{"formula": "regular Hf-O bond near the interface of orthorhombic HfO2(100) on amorphous SiO2", "case": "0.6 Å into the orthorhombic HfO2 from interface 1, total charge 0, reaction: Hf-O + H2O → Hf-OH + H-O", "xc": "RPBE", "remark": "one path at one site in one model; a route with other bond changes is lower; not checked against measurements", "forward barrier [eV]": 1.13, "reverse barrier [eV]": 0.51}
{"formula": "O vacancy near the interface of SiO2 on the polar faces of 4H-SiC", "case": "2.6 Å into the amorphous SiO2 from interface 2, the C face, (000-1), of 4H-SiC against SiO2, total charge 0, reaction: Si-Si + H2O → Si-OH + H-Si", "xc": "HSE06 hybrid DFT", "remark": "one path at one site in one model; an end point may not be fully relaxed; the top is that of the reactants' approach, before the bond breaks; the reactants have a lower arrangement; the bond breaks after this top; not checked against measurements", "forward barrier [eV]": 0.71}
{"formula": "Si dangling bond (backed by three O) near the interface of SiO2 on Si(001) under 1.5% biaxial compression", "case": "3.6 Å into the amorphous SiO2 from interface 2, total charge 0, reaction: Si• + H2 → Si-H + H", "xc": "r2SCAN meta-GGA", "remark": "one path at one site in one model; the same calculation in HSE06 missed its lab check", "forward barrier [eV]": 0.46, "reverse barrier [eV]": 0.07, "reaction energy (final less initial state) [eV]": 0.38}
{"formula": "pristine Ga-O bond near the interface of non-crystalline SiO2 on β-Ga2O3(-201)", "case": "0.0 Å into the β-Ga2O3 from interface 1, total charge 0, reaction: Ga-O + HCl → Ga-Cl + H-O", "xc": "HSE06 hybrid DFT", "remark": "one path at one site in one model; the bonds that change differ from those named; not checked against measurements", "forward barrier [eV]": 1.39, "reverse barrier [eV]": 1.62, "reaction energy (final less initial state) [eV]": -0.23}